We ran r2SCAN molecular dynamics on the recoil ejection of Cu from the surface of surface obtained by adding 3.9 Cl atoms per nm² to bare Cu(100) (out-of-plane outward kick to Cu, recoil energy 5.417 eV, surface bonds 8 Cu-Cu and 1 Cu-Cl, 1.69 Å below the highest atom, 1.01 nm² cell, T 0 K, one MD run) and found that its surface-normal KE of Cu (t = 14.24 fs) is 4.91 eV, its surface-normal KE of Cu (t = 26.28 fs) is 4.06 eV, its surface-normal KE of Cu (t = 42.24 fs) is 3.11 eV, its surface-normal KE of Cu (t = 60.02 fs) is 2.35 eV, its surface-normal KE of Cu (t = 80.7 fs) is 1.63 eV and its surface-normal KE of Cu (t = 105.93 fs) is 0.99 eV.